DFT results

- ordered Hf0.5Zr0.5Ga (space group I41md): HISS computed bandgap 0.00 eV
- Pb4Sn4Te5Se3 (space group Cm): PBE0 computed bandgap 1.41 eV